DD-PBE0 on HSE06 geometries gives Ti on Hf's site in HfO2 in Pca21 (charge +1, spin 1/2, about C1 symmetry, nucleus: O with 3 Hf at 2.02 to 2.19 Å, 5.06 Å from the atom with the most spin) (remark: a lower, rearranged state exists; the electron may be partly the host's own) an isotropic hyperfine interaction with the oxygen-17 nucleus of -2.47 MHz, an A_dip(¹⁷O) (A∥ = A_iso + 2A_dip) of -2.89 MHz, a CQ(¹⁷O) of 1.82 MHz and a net spin within the atom's Voronoi cell of 0.016 electrons.
hybrid DFT (HSE06) predicts that a S atom occupying an O lattice site neighboring interstitial Na in α-quartz O₂Si in P3₂21, #154 (charge 0, spin 1/2, about C1 symmetry, nucleus: O with 2 Si at 1.59 to 1.69 Å, 1.69 Å from the atom with the most spin) has an isotropic hyperfine interaction with the oxygen-17 nucleus of -155 MHz, an A_dip(¹⁷O) (A∥ = A_iso + 2A_dip) of -11.8 MHz, a CQ(¹⁷O) of -5.04 MHz, a η of 0.24, a net spin within the atom's Voronoi cell of 0.092 electrons and a PAW-sphere s spin population of the atom of 0.017 electrons.